Simulation summary

Compound & System & Method & Remark & Mean phonon-defect scattering rate from the force-constant change alone (2 THz) [ns⁻¹] & Mean phonon-defect scattering rate from the force-constant change alone (3 THz) [ns⁻¹] & Mean phonon-defect scattering rate from the force-constant change alone (4 THz) [ns⁻¹] & Mean phonon-defect scattering rate from the force-constant change alone (6 THz) [ns⁻¹] & Mean phonon-defect scattering rate from the force-constant change alone (8 THz) [ns⁻¹] & Mean phonon-defect scattering rate from the force-constant change alone (12 THz) [ns⁻¹] \\
\hline
4H-SiC & Sn_C defect, 4H structure, h site of the C sublattice, defect charge +2, 1 × 10^20 defects per cm³, scattering by free carriers omitted & r²SCAN + T-matrix and Boltzmann transport & this method missed its lab check on dopants that give free carriers; the defect's scattering is probably a little low; rough, as its electronic state depends on the k-points & 2.3 & 15 & 70 & 310 & 230 & 140 \\